Computed values

Crystal & Space group & System & Method & Remark & Result \\
\hline
dissociative attachment process e + SnHF → H⁻ + SnF in the gas phase & - & - & CCSD(T)//ωB97X-D3(BJ) & not checked against measurements & thermochemical threshold at 0 K 1.84 eV \\
cubic C & Fd-3m & H on a lattice site, defect charge -1, 2S = 2, H in a relaxed off-centre position, n$_{def}$ = 1×10²⁰ cm⁻³, phonon-carrier scattering not included & PBEsol (partly with r2SCAN force constants) + T-matrix and Boltzmann transport & the same calculation in r2SCAN missed its lab check on dopants that give free carriers; leaves out scattering by the defect's spin or reorientation; from a small supercell, whose images affect the defect strongly & lattice thermal conductivity at room temperature with defect scattering from the mass difference only 1650 W/mK; κ$_L$ (300 K, defect IFC perturbation only) 724 W/mK \\